With evGW0@r²SCAN, we obtain for Be2ZnSSe2 (Cmc2_1) a theoretical smallest direct gap of 4.824 eV.

With HSEsol, we obtain for Ag2InGaO4 (P-3m1) a theoretical smallest direct gap of 2.657 eV.

Calculations on BaC4O4 (I4_1/amd) with PBE0 yield a theoretical smallest direct gap of 6.409 eV.

With M11, we obtain for Rb2CdSnTe4 (I-42m) a theoretical smallest direct gap of 5.935 eV.

Calculations on Mg3Hg2STe4 (R3m) (uniaxial strain ∥ [1-100]: +1%) with WC yield a theoretical smallest direct gap of 0.479 eV.

Calculations on YInHf2O7 (Imma) with HSE yield a theoretical smallest direct gap of 2.790 eV.

Calculations on Sr4CuAuSb2 (P4/mmm) (with the lattice vectors of Sr4CuAuBi2) with HSE yield a theoretical smallest direct gap of 0.457 eV.

Calculations on Al7P6Sb (Cm) with PBE0 yield a theoretical smallest direct gap of 1.842 eV.

With GW (G0W0 from r²SCAN), we obtain for C38H22 (P2_1/c) (under 2 GPa) a theoretical smallest direct gap of 2.481 eV.

With HISS, we obtain for C10F22 (P-1) a theoretical smallest direct gap of 8.585 eV.

Calculations on CaLa2ZrO6 (R-3) with HSE yield a theoretical smallest direct gap of 5.962 eV and a median energy of the optical transitions of 10.18 eV.

With LC-ωPBE, we obtain for Pb4Nb2O9 (P6_3/m) (with the lattice vectors of Ba4Nb2O9) a theoretical smallest direct gap of 8.513 eV.